First-principles data

formula & system & method & result \\
\hline
post-reaction complex of the ligand exchange Ti(CH$_3$)Cl$_3$ + AlI$_3$ → Ti(CH$_3$)Cl$_2$I + AlClI$_2$ in the gas phase & 2S+1 = 1 & ωB97X-D3(BJ) & Al-Cl distance (bond that the reaction forms) 2.22 Å; Al-Cl Mayer bond order (bond that the reaction forms) 0.74 \\
post-reaction complex of the ligand exchange RuHCl$_3$ + AlH$_3$ → RuH$_2$Cl$_2$ + AlH$_2$Cl in the gas phase & 2S+1 = 1 & ωB97X-D3(BJ) & Al-Cl distance (bond that the reaction forms) 2.10 Å; Al-Cl Mayer bond order (bond that the reaction forms) 1.17 \\
activated complex through which VCl$_4$ and Al(C$_2$H$_5$)$_3$ exchange ligands in the gas phase to form V(C$_2$H$_5$)Cl$_3$ and Al(C$_2$H$_5$)$_2$Cl & via the spin-doublet route & ωB97X-D3(BJ) & Al-Cl distance (forming bond) 2.53 Å; Al-Cl Mayer bond order (forming bond) 0.28 \\